First-principles data

Q: What does DFT-r2SCAN give for Hf₇Rh₃ (space group P6₃mc)?
A: The volume per atom is 20.2 Å3/atom.

Q: What does DFT-r2SCAN give for Sr₂Cu₆P₅ (space group I4/mmm)?
A: The modulus of rigidity is 57 GPa and the Young's modulus is 143 GPa.

Task: estimate the DFT-r2SCAN result for CsYCdSe₃ (space group Cmcm).
Answer: clamped-ion permittivity ε_∞ computed with the r2SCAN functional 5.09

Task: estimate the r2SCAN+D4 result for Bi₂AsSe₂ (space group C2/m).
Answer: sliding energy barrier 5.96 meV Å⁻²

Task: estimate the DFT-r2SCAN result for Ti8ON4 (space group P-4m2).
Answer: enthalpy of formation -1.70 eV atom⁻¹

Task: estimate the DFT-r2SCAN result for V_O⁰ in LaIr₂O₆ (space group P3̄1m) (O-rich).
Answer: E_form 3.23 eV

Task: estimate the the study of doping limits (r2SCAN, against HSE06's band edges) result for Zn₂GaO₂N (space group P6₃mc).
Answer: VBM-referenced Fermi energy at the hole-doping limit 2.15 eV and CBM energy minus n-type Fermi-level pinning energy -0.72 eV

Q: What does DFT-r2SCAN give for Mg2InPN4 (space group Pmn21)?
A: The volumetric mass density is 4.37 g/cm³, the E_hull (compound itself excluded from the hull) is 8 meV atom⁻¹ and the cohesive energy per atom is 4.41 eV atom⁻¹.